Compound; Space group; Case; Theory; Remark; Result
the reaction Cu(P(CH3)3)(Cp)* → Cu(cyclo[CCHCHCHCH])(P(CH3)3)* + H* on Cu(111); -; -; harmonic transition-state theory on optB88-vdW//rev-vdW-DF2; "the same calculation in rev-vdW-DF2 missed its lab check on barriers; an adsorbate's ring lies on the surface, and has nearly left its metal"; lg(k_rev/s⁻¹) at 300 °C, site-normalised, unit coverages 2.6
MgAl2O4; Fd-3m; spinel structure, in tension along [100], other stresses relaxed; DFT (r2SCAN); past the first instability in r2SCAN; "length of the most stretched Al–O bond at 17.5% tensile strain 2.198 Å; length of the most stretched Al–O bond at 20% tensile strain 2.257 Å; length of the most stretched Al–O bond at 22.5% tensile strain 2.320 Å; length of the most stretched Al–O bond at 25% tensile strain 2.387 Å; length of the most stretched Al–O bond at 27.5% tensile strain 2.456 Å"
low-density amorphous form of SiO2; -; reaction Si-O + H2 → Si-H + H-O of one molecule with one Si-O bond, at one 1.62 Å bond picked as typical, with the attacked Si bonded to 4 O, and the leaving O to 2 Si at an angle of 129° to the bond; transition-state theory on r²SCAN+rVV10; "not checked against measurements; the glass is a bond-switching model; may be several orders of magnitude too high; no tunnelling or back reaction"; "intrinsic rate constant at 25 °C with the molecule in place at the bond (log10 of the value in s⁻¹) -34.7; decadic logarithm of the rate in s⁻¹, normalised per bond, with the dissolved molecules in equilibrium with 1 bar of gas at 25 °C -37.5"
reaction Ni(dmap)2* → Ni(CH3N(CH3)CHCH(CH3)O)(dmap)* + H* on Ni/Si-terminated NiSi(111) precovered with 5.2 Cl per nm²; -; 1.54 nm² cell, dmap: 1-dimethylamino-2-propoxide; harmonic transition-state theory on r²SCAN+rVV10//rev-vdW-DF2; "the same calculation in rev-vdW-DF2 missed its lab check on clean surfaces' barriers; the layer rearranges into a higher form than its reference, and a lower one may exist; the search may have missed a lower arrangement of the layer; may be too fast, as any rise to the separated fragments isn't counted"; "log10(k1/s⁻¹), forward step, T = 200 °C 0.8; log10(k1/s⁻¹), forward step, T = 300 °C 3.0; log10(k1/s⁻¹), forward step, T = 400 °C 4.5; log₁₀ of the reaction probability per gas-surface collision at 300 °C, without blocking by the layer 0.0"